DFT results

triclinic Bi2MnGaO6 (P1) | r2SCAN+U | dE_g/dP: -16.8 meV/GPa | theoretical dE_g/d ln V: 1.59 eV | theoretical rate of change of the minimum vertical gap with the natural logarithm of volume: 0.43 eV | slope of ln(magnetic moment) vs. ln(volume): 0.13 | bulk modulus (K): 94.4 GPa
monoclinic Mn7CrO16 (P2/m) | r2SCAN+U | dE_g/dP: -6.0 meV/GPa | theoretical dE_g/d ln V: 0.68 eV | slope of ln(magnetic moment) vs. ln(volume): 0.59 | bulk modulus (K): 112 GPa
VS2 (P-6m2) | r2SCAN+rVV10 | dE_g/dP: -78.1 meV/GPa | theoretical dE_g/d ln V: 2.13 eV | theoretical rate of change of the minimum vertical gap with the natural logarithm of volume: -0.83 eV | slope of ln(magnetic moment) vs. ln(volume): 0.35 | bulk modulus (K): 27.3 GPa
hexagonal cerium bromide (P63/m) | r2SCAN+U | dE_g/dP: 11.6 meV/GPa | theoretical dE_g/d ln V: -0.31 eV | theoretical rate of change of the minimum vertical gap with the natural logarithm of volume: -0.07 eV | slope of ln(magnetic moment) vs. ln(volume): 0.03 | bulk modulus (K): 26.8 GPa
monoclinic Ba2CrO4 (P21/c) | r2SCAN+U | dE_g/dP: -31.0 meV/GPa | theoretical dE_g/d ln V: 1.93 eV | theoretical rate of change of the minimum vertical gap with the natural logarithm of volume: 1.67 eV | slope of ln(magnetic moment) vs. ln(volume): 0.07 | bulk modulus (K): 62.2 GPa
tetragonal Ba2MoO5 (I4mm) | r²SCAN | dE_g/dP: -52.1 meV/GPa | theoretical dE_g/d ln V: 1.85 eV | theoretical rate of change of the minimum vertical gap with the natural logarithm of volume: 1.42 eV | bulk modulus (K): 35.4 GPa
triclinic La5C2Cl9 (P-1) | r²SCAN | dE_g/dP: -45.7 meV/GPa | theoretical dE_g/d ln V: 1.64 eV | theoretical rate of change of the minimum vertical gap with the natural logarithm of volume: 1.28 eV | bulk modulus (K): 36.0 GPa
K4Ni3O6 (P1) | r2SCAN+U | dE_g/dP: -15.6 meV/GPa | theoretical dE_g/d ln V: 0.64 eV | theoretical rate of change of the minimum vertical gap with the natural logarithm of volume: 0.56 eV | slope of ln(magnetic moment) vs. ln(volume): 0.27 | bulk modulus (K): 40.9 GPa
orthorhombic PtI2Cl2 (Cmmm) | r2SCAN+rVV10 | dE_g/dP: -121 meV/GPa | theoretical dE_g/d ln V: 3.04 eV | theoretical rate of change of the minimum vertical gap with the natural logarithm of volume: 3.93 eV | bulk modulus (K): 25.2 GPa
Al3AsTe3 (Cm) | r2SCAN+rVV10 | dE_g/dP: -2.5 meV/GPa | theoretical dE_g/d ln V: 0.11 eV | bulk modulus (K): 43.5 GPa
hexagonal Na2Ba6Mn2Ru2O17 (P63/mmc) | r2SCAN+U | dE_g/dP: -11.7 meV/GPa | theoretical dE_g/d ln V: 0.94 eV | theoretical rate of change of the minimum vertical gap with the natural logarithm of volume: 0.86 eV | slope of ln(magnetic moment) vs. ln(volume): 0.27 | bulk modulus (K): 80.0 GPa
orthorhombic NaFe(SeO3)2 (Pnma) | r2SCAN+U | dE_g/dP: 21.3 meV/GPa | theoretical dE_g/d ln V: -1.13 eV | theoretical rate of change of the minimum vertical gap with the natural logarithm of volume: -0.99 eV | slope of ln(magnetic moment) vs. ln(volume): 0.01 | bulk modulus (K): 53.0 GPa
monoclinic fluoranil (P21/c) | r2SCAN+rVV10 | dE_g/dP: -61.8 meV/GPa | theoretical dE_g/d ln V: 0.92 eV | theoretical rate of change of the minimum vertical gap with the natural logarithm of volume: 0.82 eV | bulk modulus (K): 14.9 GPa
La2Ga4O9 (Pbam) | r²SCAN | dE_g/dP: 53.3 meV/GPa | theoretical dE_g/d ln V: -6.33 eV | theoretical rate of change of the minimum vertical gap with the natural logarithm of volume: -6.56 eV | bulk modulus (K): 119 GPa
triclinic BaCu2SnSeS3 (P1) | r2SCAN+rVV10 | dE_g/dP: 50.6 meV/GPa | theoretical dE_g/d ln V: -1.94 eV | theoretical rate of change of the minimum vertical gap with the natural logarithm of volume: -1.94 eV | bulk modulus (K): 38.5 GPa
hexagonal magnesium cyanamide (P63/mmc) | r²SCAN | dE_g/dP: -16.1 meV/GPa | theoretical dE_g/d ln V: 1.56 eV | theoretical rate of change of the minimum vertical gap with the natural logarithm of volume: 0.35 eV | bulk modulus (K): 96.7 GPa
BaYF5 (P4/mmm) | r²SCAN | dE_g/dP: 48.0 meV/GPa | theoretical dE_g/d ln V: -4.50 eV | theoretical rate of change of the minimum vertical gap with the natural logarithm of volume: -4.50 eV | bulk modulus (K): 93.6 GPa
monoclinic ordered InSb0.5P0.5 (Cm) | r2SCAN+rVV10 | dE_g/dP: 89.3 meV/GPa | theoretical dE_g/d ln V: -5.04 eV | theoretical rate of change of the minimum vertical gap with the natural logarithm of volume: -5.04 eV | bulk modulus (K): 56.4 GPa
tetragonal Ba2Ca2P2S (I4/mmm) | r2SCAN+rVV10 | dE_g/dP: -48.4 meV/GPa | theoretical dE_g/d ln V: 2.14 eV | theoretical rate of change of the minimum vertical gap with the natural logarithm of volume: 1.83 eV | bulk modulus (K): 44.2 GPa
monoclinic BaSn2F10 (C2/c) | r²SCAN | dE_g/dP: -10.4 meV/GPa | theoretical dE_g/d ln V: 0.35 eV | theoretical rate of change of the minimum vertical gap with the natural logarithm of volume: 0.35 eV | bulk modulus (K): 33.4 GPa
orthorhombic LiPdGaO4 (Imma) | r²SCAN | dE_g/dP: 7.7 meV/GPa | theoretical dE_g/d ln V: -1.03 eV | theoretical rate of change of the minimum vertical gap with the natural logarithm of volume: -0.47 eV | bulk modulus (K): 133 GPa
tetragonal CuMoF6 (I4/mmm) | r2SCAN+U | dE_g/dP: 32.9 meV/GPa | theoretical dE_g/d ln V: -2.74 eV | theoretical rate of change of the minimum vertical gap with the natural logarithm of volume: 1.95 eV | slope of ln(magnetic moment) vs. ln(volume): 0.02 | bulk modulus (K): 83.2 GPa
monoclinic La3Si2O7Cl3 (P21) | r²SCAN | dE_g/dP: 44.6 meV/GPa | theoretical dE_g/d ln V: -3.79 eV | theoretical rate of change of the minimum vertical gap with the natural logarithm of volume: -3.81 eV | bulk modulus (K): 85.0 GPa
monoclinic Ca2AlWO6 (P21/c) | r2SCAN+U | dE_g/dP: -3.4 meV/GPa | theoretical dE_g/d ln V: 0.64 eV | theoretical rate of change of the minimum vertical gap with the natural logarithm of volume: 1.33 eV | slope of ln(magnetic moment) vs. ln(volume): 0.24 | bulk modulus (K): 189 GPa